Simulation summary

With RPBE//r2SCAN+rVV10, we obtain for the reaction O-AlEt2* + O3 → O-AlEt(OOOEt)* (oxidant's insertion; following O-H* + AlEt3 → O-AlEt2* + C2H6; the grafted Al is bonded to one O and one OH of the surface) on α-cristobalite SiO2(101) with 4.9 single silanols per nm² (1.63 nm² cell) (remark: not checked against measurements; a barrierless path may exist; a lower path may exist; a spin crossing wasn't calculated; its electronic state is in doubt; one determinant describes ozone poorly) an apparent barrier referenced to separated reactants of -0.75 eV and an Ea,rev of 2.15 eV.